- CaMg2Sb2 (P-3m1), carriers: electrons: full matrix elements in PBEsol, on HSE06's bands mobility of electrons from a full-matrix-element calculation 160 cm² V⁻¹ s⁻¹
- 2H-LiTaSe2, carriers: electrons: full matrix elements in PBEsol, on HSE06's bands mobility of electrons from a full-matrix-element calculation 170 cm² V⁻¹ s⁻¹
- BeNH (P4/nmm), carriers: electrons: full matrix elements in PBEsol, on HSE06's bands mobility of electrons from a full-matrix-element calculation 600 cm² V⁻¹ s⁻¹